{"compound": "hexagonal Al7 Ni1", "space_group": "#187", "method": "DFT (PBEsol)", "cell length a [Å]": 2.831, "unit cell dimension c [Å]": 17.57, "mass density [g/cc]": 3.371, "average nearest-neighbor distance [Å]": 2.684, "shortest Al nearest-neighbour distance [Å]": 2.443, "maximum first-shell bond length around aluminum [Å]": 2.850}
{"compound": "tetragonal Mg1 O6 Sr2 W1", "space_group": "#87", "method": "DFT (PBE)", "static dielectric constant ε0": 23.3}
{"compound": "monoclinic O6 Sb1 Sr2 V1", "space_group": "#6", "method": "vdW-DF-C09", "density of states within about 0.2 eV of the Fermi energy [states/eV per atom]": 0.179, "spin polarization near the Fermi level [%]": 72.34, "highest spin moment of any atom [μ_B]": 0.655}
{"compound": "Hf3SiO8", "space_group": "C2/m", "method": "GW (G0W0 from PBE)", "calculated Eg (direct) [eV]": 4.326}
{"compound": "cubic Bi2 Na1", "space_group": "#227", "method": "revPBE+D3(BJ)", "remark": "doubtful: it includes the strain energy of another functional's geometry", "ΔEf [eV per atom]": -0.08}
{"compound": "trigonal ordered GaSe0.25S0.75", "space_group": "#156", "method": "DFT (PBE)", "electron band mass [m₀]": 0.17}
{"compound": "monoclinic Cd1 Cu2 O4 Sn1", "space_group": "#12", "system": "ε_biax = -1.2% in the (100) plane", "method": "PBE+D3", "volume [Å³ per atom]": 14.3}
{"compound": "trigonal ordered Li2FeSi0.5Ge0.5", "space_group": "#164", "method": "DFT (PBE)", "cell length a [Å]": 4.113, "unit cell dimension c [Å]": 15.93}
{"compound": "Be2Cd3S4Te", "space_group": "I-4m2", "method": "DFT (PBEsol)", "electron band mass [m₀]": 0.16}
{"compound": "hexagonal Ba1 Cu1 P1", "space_group": "#194", "system": "at p = 1 GPa", "method": "DFT (PBEsol)", "density of states within about 0.2 eV of the Fermi energy [states/eV per atom]": 0.196}
{"compound": "monoclinic Se5 Te1", "space_group": "#5", "system": "at p = 4.5 GPa", "method": "PET-OMAD-S+D3(BJ) (machine-learned potential)", "remark": "without LO-TO splitting", "highest-frequency Γ mode without LO–TO splitting [1/cm]": 226}
{"compound": "tetragonal ordered Ga0.2Al0.8P", "space_group": "#119", "system": "ε_biax = +0.5% in the (001) plane", "method": "AM05", "calculated Eg (direct) [eV]": 1.524}
{"compound": "trigonal C3 Ta2 Ti1", "space_group": "#164", "method": "LAK", "remark": "doubtful: it includes the strain energy of another functional's geometry", "ΔEf [eV per atom]": -0.81}
{"compound": "monoclinic Al1 As2 In2 P1", "space_group": "#8", "method": "DFT (PBE)", "volume [Å³ per atom]": 26.3}
{"compound": "orthorhombic Au1 Br1 Cu1 I1", "space_group": "#25", "method": "PET-OMat-S (machine-learned potential)", "volume [Å³ per atom]": 29.1}
{"compound": "cubic ordered PbSe0.75S0.25", "space_group": "#221", "method": "r2SCAN meta-GGA", "G_VRH [GPa]": 29.54, "Hill-averaged Young's modulus [GPa]": 74.69, "elastic stiffness constant C11 [GPa]": 128.5, "elastic stiffness constant C12 [GPa]": 15.02, "elastic stiffness constant C44 [GPa]": 18.47, "Hill-averaged Poisson ratio": 0.264}
{"compound": "half-Heusler ScPdSb", "system": "ε_biax = +2.25% in the (110) plane", "method": "SevenNet-l3i5+D3(BJ) (machine-learned potential)", "ΔE vs. the undeformed cell [meV per atom]": 8.700, "mean biaxial stress (tension positive) [GPa]": 2.871}
{"compound": "rhombohedral Al2 Nb1 Ti1", "space_group": "#166", "system": "lattice fixed to that of TiCoAl2", "method": "DFT (PBE)", "density of states within about 0.2 eV of the Fermi energy [states/eV per atom]": 0.815, "⟨vF⟩ [10⁵ m/s]": 3.386, "direction-averaged Drude plasma frequency [eV]": 4.723, "unscreened plasma energy in the basal plane [eV]": 4.882, "c-axis Drude plasma frequency [eV]": 4.388, "ρ0λ averaged over transport directions [10⁻¹⁶ Ω m²]": 9.347}
{"compound": "orthorhombic C1 O6 Si2", "space_group": "#21", "method": "DFT (PBE)", "remark": "doubtful", "hole effective mass (harmonic mean over directions) [m₀]": 2.431}
{"compound": "Mn2 S5 Sb1 V1", "system": "ultrathin sheet", "method": "DFT (PBE)", "density of states within about 0.2 eV of the Fermi energy [states/eV per atom]": 0.517, "spin polarization near the Fermi level [%]": 54.73, "highest spin moment of any atom [μ_B]": 3.969}
{"compound": "hexagonal ordered Sn0.25Ge0.75", "space_group": "#186", "system": "ε_biax = -1% in the (0001) plane", "method": "r2SCAN meta-GGA", "wavenumber of the lowest-lying optical phonon at the Brillouin zone centre (negative if imaginary) [1/cm]": 41.25}
{"compound": "rhombohedral Ca1 Ce1 Fe2 O6", "space_group": "#155", "system": "at p = 4 GPa", "method": "DFT (PBEsol)", "relative volume change [%]": -2.231}
{"compound": "2H delafossite CuAlO2", "method": "optB88-vdW", "calculated electronic band gap [eV]": 1.69}
{"compound": "cubic Ni1 O6 Pb2 W1", "space_group": "#225", "system": "under uniaxial strain of -1% in the [001] direction", "method": "HSE06 hybrid DFT", "calculated electronic band gap [eV]": 3.47}
{"compound": "Hf4Ti2C3N3", "space_group": "Pm", "system": "+2.25% shear strain between [001] and [010]", "method": "TPSS", "calculated electronic band gap [eV]": 0.00}
{"compound": "tetragonal WO3", "space_group": "P4/ncc", "system": "+3.6% biaxial strain in the (001) plane, other dimensions held", "method": "MACE-MPA-0 (machine-learned potential)", "ΔE vs. the undeformed cell [meV per atom]": 48.27, "mean biaxial stress (tension positive) [GPa]": 15.40}
{"compound": "Ba3V2AlO9", "space_group": "Cm", "method": "r2SCAN meta-GGA", "calculated k-mesh bandgap (can be wider than the actual bandgap, values under 0.1 eV given as 0) [eV]": 0.53}
{"compound": "Hf3Ir", "space_group": "P63/mmc", "system": "at 5 GPa", "method": "DFT (PBE)", "density of states within about 0.2 eV of the Fermi energy [states/eV per atom]": 1.083}
{"compound": "rhombohedral C2 In4 Sn1", "space_group": "#160", "system": "+4.5% biaxial (0001) strain at constant perpendicular cell length", "method": "rev-vdW-DF2", "density of states within about 0.2 eV of the Fermi energy [states/eV per atom]": 0.310, "ΔE vs. the undeformed cell [meV per atom]": 31.46, "mean biaxial stress (tension positive) [GPa]": 5.014}
{"compound": "δ′-Ti2N", "system": "-1.5% biaxial (100) strain at constant perpendicular cell length", "method": "DFT (PBEsol)", "density of states within about 0.2 eV of the Fermi energy [states/eV per atom]": 0.427, "ΔE vs. the undeformed cell [meV per atom]": 9.254, "mean biaxial stress (tension positive) [GPa]": -7.404}
{"compound": "LuGa2AlO6", "space_group": "R3", "method": "MACE-MPA-0 (machine-learned potential)", "remark": "without LO-TO splitting", "highest-frequency Γ mode without LO–TO splitting [1/cm]": 663}
{"compound": "Mo3ReS5Se3", "space_group": "P3m1", "method": "r2SCAN+D3(BJ)-ATM", "ΔEf [eV per atom]": -0.78}